Simulation summary

[rev-vdW-DF2] CHNH2* → CNH2* + H* on the Ni/Si-terminated NiSi(010) surface (lattice parameters b < a < c) (remark: this method missed its lab check): Ea from the adsorbed reactant = 1.19 eV
[r2SCAN + a Boltzmann size-effect model] AuIn2 (space group Fm-3m), (111) top surface, current in that plane and perpendicular to [10-1], single crystal with fully diffuse surfaces (remark: not checked against measurements; its bulk resistivity comes from a calculation that missed its lab check): resistivity of a 5 nm wide square wire at 295 K = 29.5 μΩ-cm, resistivity of a 10 nm wide square wire at 295 K = 18.6 μΩ-cm, resistivity of a 20 nm wide square wire at 295 K = 13.0 μΩ-cm
[ωB97M-V//ωB97X-D3(BJ)] the gas-phase dissociative ionization e⁻ + Si(OH)2(OEt)2 → Si(OH)(OEt)2⁺ + OH + 2 e⁻ (remark: not checked against measurements): 0 K thermochemical threshold energy = 11.87 eV
[LAK on r2SCAN geometries] a-In-Zn-O (cation ratio In:Zn = 1:3), O atom (neighbours Zn at 1.95 Å (which has 4 O), Zn at 1.99 Å (5 O), Zn at 2.05 Å (4 O), In at 2.31 Å (5 O); H at 2.22 Å; 2.22 Å from the defect) at interstitial H (charge 0; as H on metal; nearest metals Zn at 1.8 Å, Zn at 2.0 Å, In at 2.3 Å, In at 3.0 Å and Zn at 3.1 Å) (remark: a learned potential made the glass; the structure isn't a minimum in HSE06; this form is never the stable one in HSE06): s-channel spin population in the atom's projector augmented-wave sphere = 0.006 electrons, atomic p spin population (PAW sphere) = 0.151 electrons
[transition-state theory on HSE06-D3(BJ)//r2SCAN+rVV10] amorphous HfO2 with 6.7 OH per nm², reaction [C4H9S]* + HfCp2Cl2 → Cl* + [C4H9S]Hf(C5H5)2Cl (HfCp2Cl2 = dichlorobis(cyclopentadienyl)hafnium) at a full inhibitor layer of butanethiol (bound by BuSH + OH* → C4H9S* + H2O; 3.3 per nm²), 1.19 nm² cell, gas at 10 Pa (remark: not checked against measurements; an unconfirmed saddle; one patch of a glass that a learned potential made; the separated products may be too high; with estimated vibrations): lg(r_net / s⁻¹) per site, competing pathways excluded, T = 150 °C = -4.4, lg(r_net / s⁻¹) per site, competing pathways excluded, T = 250 °C = -2.8, lg(r_net / s⁻¹) per site, competing pathways excluded, T = 350 °C = -2.3
[RPBE//rev-vdW-DF2] CH3CHCH2_ad → CH3CHCH_ad + H_ad on δ-Ni2Si (100) (Ni-terminated, axes b < a < c) (remark: not checked against measurements): ΔrE for separately adsorbed species = 0.51 eV
[r2SCAN+rVV10] hydrogen-covered (111) surface of silicon, reaction GeH2(g) + H* → GeH3* (insertion in a surface bond) at a surface Si atom, 1.15 nm² supercell (remark: not checked against measurements): reactant adsorption energy (negative if bound) = -0.94 eV, reaction energy ΔE (separated reactants → product) = -2.30 eV
[r2SCAN+rVV10] non-crystalline Si3N4 with 4.3 surface NH2 and 4.3 surface NH per square nanometer, reaction RuO4 → RuO4* (in which the surface's Si-N bond parts) at a full inhibitor layer of CF3COOH (bound by CF3COOH + NH2* → C2O2F3* + NH3; 3.4 per nm²), less one molecule per cell,, 1.16 nm² supercell (remark: not checked against measurements; a lower path may exist; a structure isn't fully relaxed; from a constrained structure, not a true saddle; its edge-sharing tetrahedra may be unusually reactive; one patch of a glass that a learned potential made; the slab has a lower form): TS energy relative to separated reactants = 4.01 eV, ETS − EIS, with the adsorbed state as initial state (IS) = 4.62 eV, shift of the transition-state energy by the inhibitor, inhibited less uninhibited surface, each at its best site = 3.60 eV
[HSE06 on r2SCAN+rVV10 geometries] polar orthorhombic (Pca21) HfO2 with Sn on 25% of the cation sites, stress-free, one quasi-random Hf24Sn8O64 cell, uniform polarization reversal through the tetragonal structure (remark: the tetragonal structure is distorted): calculated band gap (at the transition state) = 5.07 eV
[PBEsol] polar orthorhombic (Pca21) HfO2 with In on 3.12% of the cation sites and Nb on 3.12% of the cation sites, fully relaxed, single Hf30InNbO64 SQS (remark: not checked against measurements): mean optical dielectric constant = 5.20
[PBEsol + Landauer transport] Ag at the Σ11 (332)[1-10] symmetric tilt grain boundary in fcc Cu, substituting for Cu, 3.34 solute atoms per nm² (remark: the same calculation in r2SCAN missed its lab check on pure metals' clean boundaries; may not be converged): impurity-induced excess boundary resistance (resistance × area) = 0.013 fΩ m², specific resistance = 0.195 fΩ m², average reflection probability R = 17.9 %, G/A (Landauer) = 0.9211 ×10¹⁵ S/m²
[transition-state theory on r2SCAN+rVV10] amorphous Y2Si2O7, reaction Si-O + H2O → Si-OH + H-O of one molecule with one Si-O bond, at one 1.57 Å bond picked for a low transition state, with the attacked Si bonded to 4 O, and the leaving O to 1 Si and 1 Y at an angle of 139° to the bond (remark: not checked against measurements; a learned potential made the glass; other bonds change too; may be several orders of magnitude too high; the search is unsure in glasses with a metal; the highest of 2 saddles; includes the molecule's move from another atom, where it may react more easily; rough, as the saddle's unstable mode wasn't resolved; the attacked bond doesn't fully break; a higher saddle may lie on the way; no tunnelling or back reaction): log10 rate coefficient (s⁻¹, molecule already at the bond, 25 °C) = -5.2
[LC-ωPBE-D3(BJ)/SMD//B3LYP-D4] aqueous reaction of water with the SiO2 model cluster SiF3-OSi(OH)F2 that breaks the Si–O bond, model with 3 extra explicit waters, reacting associatively in pure water (remark: this method missed its lab check; no saddle was found, so a constrained structure stands in for it; in ωB97M-V/SMD it lies below a neighboring minimum, so is no barrier from that side): G(TS1) − G(separated reactants) for Si–O formation at 25 °C = 11.1 kJ mol⁻¹
[optB88-vdW//rev-vdW-DF2] conversion of the ring species cyclo[C(CH2CH2)CH(O)CHCHCHCH]* to cyclo[C(CHCH2)CH(O)CHCHCHCH]* with release of H* onto Ru(10-15) (remark: the same calculation in rev-vdW-DF2 missed its lab check): Ea from the adsorbed reactant = 0.50 eV
[ωB97M-V//ωB97X-D3(BJ)] gas-phase dissociation CuH(acac)⁺ (rearranged) → Cu(acac)⁺ + H, acac: acetylacetonato (remark: not checked against measurements): D(0 K) = 3.30 eV
[harmonic transition-state theory on r2SCAN+rVV10//rev-vdW-DF2] the reaction Rh(acac)3* → Rh(CH3C(O)CHC(CH2)O)(acac)2* + H* on Rh(111) precovered with 15.9 Si per nm², 1.57 nm² cell, acac: acetylacetonate (remark: the same calculation in rev-vdW-DF2 missed its lab check on clean surfaces' barriers; the slab's lower magnetic state isn't used): log10 of the forward rate coefficient in s⁻¹ at 200 °C = -4.0, log10 of the forward rate coefficient in s⁻¹ at 300 °C = -1.3, log10 of the forward rate coefficient in s⁻¹ at 400 °C = 0.6, log10 kb (s⁻¹ per site, unit coverages) at 300 °C = -21.0, log10 of the reactive sticking coefficient at 300 °C = -14.4
[r2SCAN+rVV10//rev-vdW-DF2] CH3NCH2 adsorbed on Si-terminated MnP-type RhSi(011) (axes b < a < c) (remark: the same calculation in rev-vdW-DF2 missed its lab check): adsorption energy E_ads (negative = bound) = -1.65 eV, ΔEf (vs. CH4(g), NH3(g), H2(g)) = 1.84 eV
[rev-vdW-DF2] Al(CH3)2 adsorbed on Al-terminated θ-CuAl2(001) precovered with 15.7 Al per nm², 1.46 nm² cell: shortest Al(adsorbate)–Al(surface) bond length = 2.74 Å, Al–C bond distance in the adsorbate = 1.98 Å, C–H bond distance in the adsorbate = 1.10 Å
[r²SCAN] In-doped wurtzite GaN with In on 33.3% of cation sites, (0001) layer biaxially strained by -3%, one quasi-random Ga32In16N48 structure, one polar domain (remark: not checked against measurements): C11 = 339 GPa, C12 = 161 GPa, C13 = 110 GPa, C33 = 384 GPa, C44 = 70 GPa
[r2SCAN+rVV10] Li adatom on a freestanding 2H-WSe2 monolayer (remark: depends on the cell's size; a carrier spreads over the cell; not checked against measurements): formation enthalpy of the neutral defect with respect to bcc Li = 0.32 eV
[HSE06 (partly with r2SCAN force constants) + T-matrix and Boltzmann transport] tetragonal GeO2, As_Ge, defect charge +1, concentration 1e20 cm⁻³, carrier-phonon scattering not included (remark: the same calculation in r2SCAN missed its lab check on dopants that give free carriers; the defect's scattering is probably a little low; the change in the bonds probably reaches beyond the atoms calculated): lattice thermal conductivity perpendicular to the c axis at room temperature = 41.7 W/m·K, c-axis lattice thermal conductivity κL at room temperature = 68.2 W/m·K
[ωB97M-V//ωB97X-D3(BJ)] gas-phase dissociation GaMe2(OEt)⁻ → GaMe(OEt)⁻ + CH3 (remark: not checked against measurements; the ion is at best metastable): D(0 K) = 1.70 eV
[ωB97M(2)//PBE0-D3(BJ)] the gas-phase reaction Zr(NMe2)(OH)3 → Zr(NMe2)(OH)2 + OH (remark: not checked against measurements): bond dissociation enthalpy (BDE) at 298 K = 516.5 kJ mol⁻¹
[binary-encounter-Bethe (BEB) theory on Hartree-Fock orbitals with an ωB97M-V threshold] gaseous Si(SiH3)Cl3, name: trichloro(silyl)silane (remark: not checked against measurements): Maxwellian-averaged ionization rate coefficient at an electron temperature of 2 eV = 2.3e-16 m³/s, Maxwellian-averaged ionization rate coefficient at an electron temperature of 3 eV = 2.4e-15 m³/s, Maxwellian-averaged ionization rate coefficient at an electron temperature of 5 eV = 1.9e-14 m³/s, Maxwellian-averaged ionization rate coefficient at an electron temperature of 10 eV = 1.1e-13 m³/s